{"formula": "substitutional nitrogen impurity (N_O) in an amorphous oxide of In and Zn in the atomic ratio 2:1", "case": "at an O site with original In–O bond lengths of 2.09, 2.09 and 2.12 Å", "xc": "DD-PBE0", "remark": "a learned potential made the glass; not checked against measurements, and a related check on crystals missed; one site in one model; includes a lasting rearrangement of the glass", "incorporation energy of ½N2 into the O vacancy (initial charge 0, final charge -1, Fermi energy at the CBM, negative if exothermic) [eV]": 1.50, "incorporation energy of ½N2 into the O vacancy (initial charge +2, final charge -1, Fermi energy at the CBM, negative if exothermic) [eV]": 2.06}
{"formula": "N on O's site in amorphous InGaZnO4 (cooled at 3 K/ps)", "case": "at an O site originally bonded to Ga at 1.84 Å, Ga at 1.86 Å, In at 2.20 Å", "xc": "HISS", "remark": "a learned potential made the glass; not checked against measurements, and a related check on crystals missed; one site in one model", "incorporation energy of ½N2 into the O vacancy (initial charge 0, final charge -1, Fermi energy at the CBM, negative if exothermic) [eV]": -1.36, "incorporation energy of ½N2 into the O vacancy (initial charge +2, final charge -1, Fermi energy at the CBM, negative if exothermic) [eV]": -4.12}
{"formula": "N_O defect in a-In-Ga-Zn-O with a cation ratio of In:Ga:Zn = 4:1:1", "case": "parent site O, CN = 4: Ga (2.07 Å), In (2.18, 2.19, 2.20 Å)", "xc": "HISS", "remark": "a learned potential made the glass; not checked against measurements, and a related check on crystals missed; one site in one model", "incorporation energy of ½N2 into the O vacancy (initial charge +2, final charge -1, Fermi energy at the CBM, negative if exothermic) [eV]": 0.99}
{"formula": "substitutional fluorine impurity (F_O) in an amorphous oxide of In and Zn in the atomic ratio 1:2", "case": "O site, first-shell In at 2.11, 2.13, 2.26 and 2.32 Å in the undefected cell", "xc": "HISS", "remark": "a learned potential made the glass; not checked against measurements; one site in one model; includes a lasting rearrangement of the glass", "incorporation energy of ½F2 into the O vacancy (initial charge 0, final charge +1, Fermi energy at the CBM, negative if exothermic) [eV]": -4.26, "incorporation energy of ½F2 into the O vacancy (initial charge +2, final charge +1, Fermi energy at the CBM, negative if exothermic) [eV]": -5.28}
{"formula": "substitutional nitrogen impurity (N_O) in amorphous Ga2O3", "case": "at an O site with original Ga–O bond lengths of 1.83, 1.93 and 1.95 Å", "xc": "HSE", "remark": "a learned potential made the glass; not checked against measurements, and a related check on crystals missed; one site in one model", "incorporation energy of ½N2 into the O vacancy (initial charge 0, final charge -1, Fermi energy at the CBM, negative if exothermic) [eV]": -1.41, "incorporation energy of ½N2 into the O vacancy (initial charge +2, final charge -1, Fermi energy at the CBM, negative if exothermic) [eV]": -2.54}
{"formula": "N on O's site in amorphous In-Ga-Zn oxide (In:Ga:Zn = 2:1:1)", "case": "at an O site originally bonded to Ga at 1.86 Å, Ga at 1.90 Å, In at 2.05 Å", "xc": "r²SCAN", "remark": "a learned potential made the glass; not checked against measurements, and a related check on crystals missed; one site in one model", "incorporation energy of ½N2 into the O vacancy (initial charge 0, final charge -1, Fermi energy at the CBM, negative if exothermic) [eV]": 0.81, "incorporation energy of ½N2 into the O vacancy (initial charge +2, final charge -1, Fermi energy at the CBM, negative if exothermic) [eV]": 1.35}
{"formula": "substitutional fluorine impurity (F_O) in an amorphous oxide of In and Zn in the atomic ratio 1:3", "case": "O site originally coordinated by three Zn at 1.95, 2.00 and 2.03 Å and one In at 2.05 Å", "xc": "DD-PBE0", "remark": "a learned potential made the glass; not checked against measurements; one site in one model", "incorporation energy of ½F2 into the O vacancy (initial charge 0, final charge +1, Fermi energy at the CBM, negative if exothermic) [eV]": -3.60, "incorporation energy of ½F2 into the O vacancy (initial charge +2, final charge +1, Fermi energy at the CBM, negative if exothermic) [eV]": -4.66}
{"formula": "F on O's site in amorphous In-Ga oxide (In:Ga = 1:1)", "case": "at an O site originally bonded to Ga at 1.85 Å, Ga at 1.88 Å, Ga at 2.04 Å", "xc": "HSE", "remark": "a learned potential made the glass; not checked against measurements; one site in one model; includes a lasting rearrangement of the glass", "incorporation energy of ½F2 into the O vacancy (initial charge 0, final charge +1, Fermi energy at the CBM, negative if exothermic) [eV]": -4.72, "incorporation energy of ½F2 into the O vacancy (initial charge +2, final charge +1, Fermi energy at the CBM, negative if exothermic) [eV]": -4.49}